{"compound": "Ge₃Sn₄", "space_group": "C2/m", "method": "PBEsol", "remark": "doubtful: the average over energy may be far from the value at the Fermi level itself, and can even change the other way", "average DOS within approximately ±0.2 eV of the Fermi level [states/eV per atom]": 0.456}
{"compound": "NiBiNO", "space_group": "P4/nmm", "system": "at 12 GPa", "method": "r2SCAN+rVV10", "average DOS within approximately ±0.2 eV of the Fermi level [states/eV per atom]": 0.218}